{"compound": "zircon-type HfO4Si", "system": "point defect V_{Hf}, charge +1, spin 1/2, about C1 symmetry, nucleus: O with 1 Si at 1.70 Å and 1 Hf at 2.34 Å, with the most spin", "method": "r2SCAN on HSE06 geometries", "remark": "the state is in doubt; in a test radical the isotropic part was over 25% off the all-electron value", "isotropic ¹⁷O hyperfine coupling a [MHz]": -89.7, "axial ¹⁷O hyperfine coupling b (A∥ = a + 2b) [MHz]": -120}
{"compound": "baddeleyite-type HfO2", "system": "point defect W_{i}, charge +1, spin 1/2, about C1 symmetry, nucleus: O with 3 Hf at 2.03 to 2.12 Å, 2.93 Å from the atom with the most spin", "method": "HSE06 hybrid DFT", "isotropic ¹⁷O hyperfine coupling a [MHz]": -21.1, "axial ¹⁷O hyperfine coupling b (A∥ = a + 2b) [MHz]": -4.02, "quadrupole coupling eQVzz/h of ¹⁷O [MHz]": 0.95, "field-gradient asymmetry η": 0.77, "net spin on the atom (in its Voronoi cell) [electrons]": 0.038, "net s spin on the atom (in its PAW sphere) [electrons]": 0.002}
{"compound": "alpha-quartz SiO2", "space_group": "P3221", "system": "Ge on Si's site next to a vacancy of O, charge -1, spin 1/2, about C1 symmetry, nucleus: O with 2 Si at 1.60 to 1.65 Å, 3.67 Å from the atom with the most spin", "method": "PBEsol on HSE06 geometries", "remark": "a lower, rearranged state exists", "isotropic ¹⁷O hyperfine coupling a [MHz]": -38.5, "axial ¹⁷O hyperfine coupling b (A∥ = a + 2b) [MHz]": -3.79, "quadrupole coupling eQVzz/h of ¹⁷O [MHz]": -4.95, "net spin on the atom (in its Voronoi cell) [electrons]": 0.026}
{"compound": "anatase TiO2", "space_group": "I41/amd", "system": "N on O's site, charge 0, spin 1/2, about C2v symmetry, nucleus: O with 3 Ti at 1.92 to 2.00 Å, 4.07 Å from the atom with the most spin", "method": "HSE06 hybrid DFT", "remark": "this charge is never the stable one", "isotropic ¹⁷O hyperfine coupling a [MHz]": 1.53, "axial ¹⁷O hyperfine coupling b (A∥ = a + 2b) [MHz]": -0.09, "quadrupole coupling eQVzz/h of ¹⁷O [MHz]": -1.32, "field-gradient asymmetry η": 0.61, "net spin on the atom (in its Voronoi cell) [electrons]": -0.002, "net p spin on the atom (in its PAW sphere) [electrons]": -0.001}
{"compound": "α-Al2O3", "system": "F_{O}–V_{O} center, charge 0, spin 1/2, about C1 symmetry, nucleus: O with 4 Al at 1.85 to 2.01 Å, 3.06 Å from the atom with the most spin", "method": "PBEsol on HSE06 geometries", "isotropic ¹⁷O hyperfine coupling a [MHz]": -36.7, "axial ¹⁷O hyperfine coupling b (A∥ = a + 2b) [MHz]": -5.04, "quadrupole coupling eQVzz/h of ¹⁷O [MHz]": 2.32, "net spin on the atom (in its Voronoi cell) [electrons]": 0.042}
{"compound": "monoclinic O2Zr", "system": "point defect Fe_{Zr}, charge -1, spin 5/2, about C1 symmetry, nucleus: O with 3 Zr at 2.14 to 2.30 Å and 1 Fe at 2.17 Å, 2.17 Å from the atom with the most spin", "method": "r2SCAN on HSE06 geometries", "remark": "in a test radical the isotropic part was over 25% off the all-electron value", "isotropic ¹⁷O hyperfine coupling a [MHz]": -9.64, "axial ¹⁷O hyperfine coupling b (A∥ = a + 2b) [MHz]": -2.24}
{"compound": "GaInO4Zn", "space_group": "P2/m", "system": "point defect Ir_{Ga}, Ga and Zn ordered in rows, charge +1, spin 1/2, about Cs symmetry, nucleus: O with 1 Ir at 1.89 Å, 2 Zn at 2.05 to 2.07 Å and 1 Ga at 2.23 Å, 1.89 Å from the atom with the most spin", "method": "HSE06 hybrid DFT", "isotropic ¹⁷O hyperfine coupling a [MHz]": -11.3, "axial ¹⁷O hyperfine coupling b (A∥ = a + 2b) [MHz]": -21.3, "quadrupole coupling eQVzz/h of ¹⁷O [MHz]": -8.65, "field-gradient asymmetry η": 0.58, "net spin on the atom (in its Voronoi cell) [electrons]": 0.113, "net s spin on the atom (in its PAW sphere) [electrons]": 0.002}
{"compound": "c-Si", "system": "Pt_{Si}–O_{i} center, charge -1, spin 1/2, about Cs symmetry, nucleus: O with 2 Si at 1.61 to 1.63 Å, part of the defect, 3.02 Å from the atom with the most spin", "method": "PBEsol on HSE06 geometries", "remark": "not a gapped ground state in this method; sensitive to the k-mesh", "isotropic ¹⁷O hyperfine coupling a [MHz]": -0.41, "axial ¹⁷O hyperfine coupling b (A∥ = a + 2b) [MHz]": -0.04, "quadrupole coupling eQVzz/h of ¹⁷O [MHz]": -4.89, "net spin on the atom (in its Voronoi cell) [electrons]": 0.003}